Calculated properties

gaseous ZnMe(OCH2CF3) was studied in PBE0-D3(BJ), where its d(Zn-C), centre to ligand equals 1.902 angstrom, its d(Zn-O), centre to ligand equals 1.786 angstrom, its IAO partial charge of the central Zn atom equals 1.28 e and its net Bader charge on the Zn center equals 1.01 e. Rh substituting for Ta in amorphous Ta<sub>2</sub>N (arithmetic mean over sites) was studied in PBEsol on r²SCAN geometries (remark: not checked against measurements; a learned potential made the glass; some hops differ from the host atom's; only 1 site gave a value; sites were chosen for an easy hop of the host's atom), where its binding energy to a neighboring Ta vacancy (positive = attractive) equals -0.03 eV and its vacancy-mechanism activation energy referenced to Ta self-diffusion, ΔE<sub>m</sub> − E<sub>b</sub> with E<sub>b</sub> positive for attraction equals 0.10 eV. Within ωB97M-V/SMD//B3LYP-D4, the wet-etch step in which aqueous OH⁻ breaks the Si-H bond of SiGe (modeled as the cluster Si(GeH<sub>3</sub>)<sub>3</sub>-H) (extra explicit waters: 3, etchant: 1 M, mechanism: associative) (remark: this method missed its lab check) is found to have a ΔE<sub>el</sub>(separated reactants → product complex) of -89.8 kJ/mol. A chromium interstitial (Cr<sub>i</sub>) in ordered Sc<sub>0.125</sub>Al<sub>0.875</sub>N [Cm] (ordered phase of the alloy, optimal growth conditions for incorporation, Cr chemical potential 0 eV relative to its elemental reference) was studied in r²SCAN with HSE06 band edges (remark: a lower state may be missing; not checked against measurements), where its formation energy E<sub>f</sub> of the defect with charge +1 for a Fermi level at the top of the valence band equals 2.69 eV, its formation energy E<sub>f</sub> of the defect with charge 0 for a Fermi level at the top of the valence band equals 6.88 eV and its formation energy E<sub>f</sub> of the defect with charge -3 for a Fermi level at the top of the valence band equals 22.84 eV. D022 TaGa<sub>3</sub> (geometry optimized at the r²SCAN level) was studied in LAK + Boltzmann transport with a constant relaxation time (remark: the same calculation in r2SCAN missed its lab check on Hall coefficients for a constant mean free path; the mean Hall coefficient's sign depends on the scattering that is assumed), where its ordinary Hall coefficient R<sub>0</sub> at 295 K in a weak field parallel to a (negative for electron-like carriers) equals -21.1 ×10⁻¹⁰ m³/C, its ordinary part of the weak-field Hall coefficient at 295 K for H//c (R<sub>H</sub> < 0 if electron-like) equals 51.2 ×10⁻¹⁰ m³/C and its direction-averaged initial slope dρ_H/dB of the ordinary Hall resistivity at 295 K (negative if electron-like) equals 2.98 ×10⁻¹⁰ m³/C. Cr on Hf's site in monoclinic HfO2 [P21/c] (net spin 2 μB at charge 0 and 3 μB at charge -1) was studied in HISS (remark: such values missed their lab check), where its emission linewidth at 0 K for electron capture by the 0 charge state equals 0.66 eV. a single Sr atom on free-standing graphene with an O-doped divacancy (4 rim C atoms replaced by O) (at its adsorption site) was studied in r²SCAN+rVV10, where its Bader charge of Sr equals 1.61 e, its site-projected moment of Sr (Hirshfeld scheme) equals 0.00 μB, its total magnetic moment equals 0 μB, its minimum Sr–O distance equals 2.27 angstrom and its minimum Sr–C distance equals 2.52 angstrom. a single gas-phase pair of neutral K and La atoms (lowest-energy electronic solution found, vs. two non-interacting atoms) was studied in scalar-relativistic LDA (remark: not checked against measurements), where its interatomic potential at 0.6 Å equals 1010.2 eV, its interatomic potential at 0.7 Å equals 603.5 eV, its interatomic potential at 0.8 Å equals 385.2 eV, its interatomic potential at 0.9 Å equals 257.7 eV, its interatomic potential at 1 Å equals 175.7 eV and its interatomic potential at 1.1 Å equals 118.8 eV. the reaction BCl2* → BCl* + Cl* on Co(0001) was studied in optB88-vdW//rev-vdW-DF2 (remark: not checked against measurements), where its Δ<sub>r</sub>E for separately adsorbed species equals -0.95 eV. C on O's site in WO3 [P21/c] (on the 4e site with 2 W neighbours at a mean 1.97 Å) was studied in DD-RSH-CAM (remark: not converged with the cell's size; a lower state may be missing; an unsure finite-size correction), where its (6+/5+) CTL above the VBM equals 2.99 eV and its (6+/5+) CTL below the CBM equals 0.88 eV. Within RPBE//rev-vdW-DF2, the cyclo[CH<sub>2</sub>CH<sub>2</sub>CH<sub>2</sub>CH<sub>2</sub>CH](a) → cyclo[CH<sub>2</sub>CH<sub>2</sub>CH<sub>2</sub>CHCH](a) + H(a) step on a Mo<sub>3</sub>Si(110) slab with Si termination (remark: not checked against measurements) is found to have a Δ<sub>r</sub>E for separately adsorbed species of 0.84 eV. the elementary step CH<sub>2</sub>NH* → CH<sub>2</sub>N* + H* at the Al/Co-terminated (110) surface of CoAl was studied in rev-vdW-DF2 (remark: not checked against measurements), where its Δ<sub>r</sub>E for separately adsorbed species equals -0.60 eV.